DFT results

gaseous GaC9H23N2O, the monomer of Ga2(C7H17N2O)2(Me)4 (C7H17N2O has SMILES CN(C)CC([O-])CN(C)C), from the crystal with space group P-1, 1 formula unit per primitive cell, hypothetical packing copied from the In analogue, an ordered model of a disordered crystal
functional: rev-vdW-DF2
dipole moment: 4.21 D

the reaction AlCpCl2* → AlCpCl* + Cl* on Al-terminated θ-CuAl2(001)
functional: optB88-vdW//rev-vdW-DF2
remark: the same calculation in rev-vdW-DF2 missed its lab check; the saddle has no imaginary mode on a rigid slab
activation barrier relative to the adsorbed reactant: 0.46 eV
transition-state energy referenced to the vapour-phase reactant: -1.43 eV

β-Si3N4(0001) with 6.0 NH2 and 6.0 NH per nm², etch step (*N)2SiF2 + H2S(g) → (*N)SiF2(SH) + *NH (H2S breaking the Si-N back bond; once the site has reacted with 1 HF; the site also has a dative bond to *NH2), 1.50 nm² cell
functional: r2SCAN+rVV10
remark: charges from the smooth valence density
total Bader charge Q of the gas-derived atoms in the TS structure: -0.14 e
net Bader charge on the atoms originating from the gas, with the products adsorbed: -0.26 e

amorphous In-Ga-Zn oxide (In:Ga:Zn = 3:1:2), O atom (bonded to 3 In at 2.05 to 2.19 Å), defect-free, quenched sample 1
functional: DFT (r2SCAN)
remark: such values missed their lab check; a learned potential made the glass
C_Q(¹⁷O): 6.13 MHz
EFG asymmetry parameter η: 0.50

positively charged hydrogen interstitial bound to O at the 180° domain wall on the (11-20) plane of wurtzite ZnO, a-plane (armchair) inversion domain boundary, q = +1, one defect in every 116 Å² of boundary, no bowing during motion
functional: r2SCAN on r2SCAN+rVV10 geometries
remark: not checked against measurements
ΔE‡ for motion of the undefected domain wall, same area of wall: 0.966 eV

gas-phase dissociation AlMe2Ph⁺ → AlMePh⁺ + CH3
functional: ωB97M-V//ωB97X-D3(BJ)
remark: not checked against measurements
ΔE of dissociation at 0 K: 1.01 eV

La in place of Hf paired with a vacancy of O at the 180° domain wall on (100) in polar orthorhombic (Pca21) HfO2, with the tetragonal pattern kept and the polar layers in register, charge +1, defect at (0.5, 0, 0.5) and (0.25, -0.25, 0.25) of the non-polar parent's cell, 3-fold O site, one defect per 51 Å² of wall, wall moving with oxygen staying in its cation tetrahedron
functional: r2SCAN on r2SCAN+rVV10 geometries
remark: not checked against measurements; the defect changes its form as the wall passes; a layer can be half reversed, so the wall's places are only nominal; the wall slides freely from some places; the fixed cell favours places midway through a step; depends on the cell's width; uncorrected for its images' field, which can attract the wall
easier-direction activation barrier for a domain-wall step across the defect: 0.219 eV
activation energy for the domain wall to step through the defect (harder direction): 0.511 eV
maximum cumulative energy rise as the domain wall passes the defect, easier direction: 0.681 eV
overall migration barrier of the domain wall past the defect in the harder direction: 1.517 eV

alpha-arsenic selenide, interstitial Na, using elemental reference phases for the atomic chemical potentials
functional: r2SCAN+rVV10 with HSE06 band edges
remark: a lower state may be missing; not checked against measurements
defect formation energy at mid-gap: -1.45 eV
thermodynamically stable charge state at EF = E_VBM + Eg/2: 1 e

Σ19 (331)[1-10] symmetric tilt grain boundary in fcc Cu
functional: r2SCAN + Landauer transport
remark: this method missed its lab check
resistance-area product: 0.256 fΩ m²
mean reflection coefficient for electrons: 22.8 %
areal Landauer conductance: 0.8921 ×10¹⁵ S/m²

α-cristobalite SiO2(101) slab terminated by 2.4 Me3SiO and 2.4 OH groups per nm² of surface, C atom (in a molecule with no bond to the surface; bonded to 2 O and C) of intact adsorbed acetic acid, surface coverage 0.61 nm⁻²
functional: r2SCAN ΔSCF on r2SCAN+rVV10 geometries
remark: its lab check passed, but had no case like this; one of several forms of this termination; at best metastable, as a reacted form is lower; less sure, as electrons probably drifted into a level that the hole pulls down
binding energy Eb of the carbon 1s level with respect to the vacuum level of the surface without adsorbates (calibrated to one measured line): 294.22 eV

Hf_i in amorphous TiN, geometry-optimized from the largest cavities, site average
functional: DFT (r2SCAN)
remark: not checked against measurements; a learned potential made the glass; the glass settled further at some sites
solution energy with bulk hafnium as the reference state: -0.86 eV

wurtzite AlN with Zr on 6.25% of the cation sites and compensating vacancies on 2.08% of the cation sites, stress-free, one quasi-random Al44Zr3N48 cell
functional: DFT (r2SCAN)
remark: not checked against measurements
a: 3.153 angstrom
lattice constant c: 4.965 angstrom

SrTiO3 with the perovskite structure, (001) film clamped to the lattice of SrMoO3, space group Ima2
functional: DFT (LDA)
remark: not checked against measurements
strain energy relative to the unstrained cell: 28.0 meV per formula unit
average in-plane stress (tensile positive): 4.3 GPa
applied in-plane strain ε∥ (biaxial, tensile > 0): 1.70 %

RuAl(110) slab, initially bare, with Cl surface coverage of 12.0 atoms per square nanometre, in-plane supercell area: 1.00 nm2
functional: r2SCAN+rVV10
remark: a rebuilt layer, which a real surface needn't reach; r2SCAN+rVV10's magnetism here may be an artefact
number of back bonds broken in the simulation cell: 9

polar orthorhombic ZrO2 whose cation sites are 6.25% La and 3.12% Si, with 1.56% of the O sites vacant to compensate, zero stress, single Zr29La2SiO63 SQS, single domain, axis 1 ∥ long axis, axis 3 ∥ P (fluorite reference)
functional: DFT (r2SCAN)
remark: not checked against measurements; the polar phase is strongly distorted
e33 piezoelectric coefficient: -1.17 C/m²
e31 piezoelectric coefficient: -1.55 C/m²
e32 piezoelectric coefficient: -1.76 C/m²
e15 piezoelectric coefficient: 0.56 C/m²
e24 piezoelectric coefficient: 1.40 C/m²

an extra H atom in amorphous Ir45Ta55, in one cell, at the highest saddle of the easiest endless path, with nearby atoms Ir 1.70, Ta 1.86, Ta 1.86 Å away
functional: DFT (r2SCAN)
remark: a learned potential made the glass
partial charge on hydrogen from Bader analysis: -0.46 e
approximate partial molar volume of hydrogen (per atom): 3.4 Å^3
maximum atomic displacement in the host (occurring for Ir): 0.21 angstrom